According to HSE06, Cd2FeHgTe4 in Pmm2, no. 25 (under uniaxial strain of +0.75% in the [010] direction) has a maximum first-shell bond length around mercury of 2.843 angstrom and an average transverse strain of -0.243 %.
At the r²SCAN level, Cd2HgZnS4 in Pm, no. 6 (-1.5% (001) biaxial strain) shows a maximum first-shell bond length around mercury of 2.548 angstrom and a strain perpendicular to the (001) plane of 1.625 %.
According to HSE06, Cd3HgS4 in Amm2 (+1.5% biaxial strain in the (010) plane) has a maximum first-shell bond length around mercury of 2.634 angstrom and a strain perpendicular to the (010) plane of -1.797 %.